Computed values

We ran PBEsol on HSE06 geometries on P on C's site next to vanadium (V, which isn't a vacancy) on Si's site in 4H-SiC in P63mc (4H polytype, charge +1, spin 1/2, on the quasi-cubic site of C and the quasi-cubic site of Si, about Cs symmetry, nucleus: Si with 3 C at 1.86 to 1.87 Å and 1 P at 2.17 Å, 3.76 Å from the atom with the most spin, mean of 2 alike) (remark: the isotropic part lacks core polarization) and found that its Si-29 contact hyperfine constant is -13.0 MHz and its anisotropic ²⁹Si hyperfine constant b (A∥ = a + 2b) is -1.24 MHz.

We ran DD-PBE0 on HSE06 geometries on the complex formed by a boron-for-germanium substitution and interstitial fluorine in zinc-blende SiGe (an ordered alloy, charge -1, spin 1/2, about Cs symmetry, nucleus: Si with 4 Ge at 2.36 to 2.41 Å, 2.36 Å from the atom with the most spin, mean of 2 alike) (remark: this charge is never the stable one; probably depends on the cell's size; the isotropic part lacks core polarization) and found that its Si-29 contact hyperfine constant is -73.6 MHz and its anisotropic ²⁹Si hyperfine constant b (A∥ = a + 2b) is -2.89 MHz.